Compound	Space group	System	observed	Functional	Result
monoclinic ScCo₇Ga₁₆	C2/m	-	-	r2SCAN	density 7.05 g/cm³; energy above competing phases 93 meV/atom; cohesive energy 3.62 eV/atom; states at Fermi level 0.26 per eV per atom
orthorhombic CaVO₃	-	non-spin-polarized	CaVO3 (perovskite type, Pnma): density 4.291 g/cm³ (X-ray cell volume)	r2SCAN	density 4.37 g/cm³; cohesive energy 6.06 eV/atom; states at Fermi level 0.372 per eV per atom
orthorhombic Y₅Ge₆	Cmmm	-	-	r2SCAN	density 5.95 g/cm³; energy above competing phases 45 meV/atom; cohesive energy 4.85 eV/atom; states at Fermi level 0.38 per eV per atom
triclinic V₄CoNi₃Cu₄	P1̄	-	-	r2SCAN	density 8.21 g/cm³; energy above competing phases 61 meV/atom; cohesive energy 4.48 eV/atom; states at Fermi level 0.70 per eV per atom
trigonal Ni₂In₃	P3̄m1	-	-	r2SCAN	density 8.72 g/cm³; energy above competing phases -19 meV/atom; cohesive energy 3.51 eV/atom; states at Fermi level 0.31 per eV per atom
cubic Ni₃InC	Pm3̄m	-	-	r2SCAN	density 8.90 g/cm³; energy above competing phases 48 meV/atom; cohesive energy 4.84 eV/atom; states at Fermi level 0.42 per eV per atom
orthorhombic ScMoB₄	Pbam	-	-	r2SCAN+rVV10	density 5.19 g/cm³; energy above competing phases 126 meV/atom; cohesive energy 6.55 eV/atom
Zr13Pd11Cu2Pb13	R3	-	-	r2SCAN	density 10.00 g/cm³; energy above competing phases 26 meV/atom; cohesive energy 4.74 eV/atom; states at Fermi level 0.22 per eV per atom
BiAsS3	P21/c	-	-	r2SCAN+D4	density 5.13 g/cm³; energy above competing phases 40 meV/atom
Ni29Ir2O32	R-3m	-	-	r2SCAN+U	density 7.29 g/cm³; energy above competing phases 49 meV/atom
orthorhombic SrAs	Immm	-	-	r2SCAN	density 4.12 g/cm³; energy above competing phases 83 meV/atom; cohesive energy 3.54 eV/atom
tetragonal Sr₄Sb₂Te	I4̄2d	-	-	r2SCAN+rVV10	density 4.87 g/cm³; cohesive energy 3.78 eV/atom
B2 TiOs	Pm3̄m	-	-	r2SCAN	density 13.52 g/cm³; cohesive energy 7.21 eV/atom; states at Fermi level 0.164 per eV per atom
CaY2Zr2C3	P63/mmc	-	-	r2SCAN	density 4.67 g/cm³; energy above competing phases 63 meV/atom; cohesive energy 6.16 eV/atom; states at Fermi level 0.34 per eV per atom
hexagonal CuSc₂GaO₅	P6̄m2	-	-	r2SCAN	density 4.73 g/cm³; energy above competing phases 22 meV/atom; cohesive energy 5.99 eV/atom
PdCu2Sn2	I4/mmm	-	-	r2SCAN+rVV10	density 9.08 g/cm³; energy above competing phases 206 meV/atom; cohesive energy 3.94 eV/atom; states at Fermi level 0.38 per eV per atom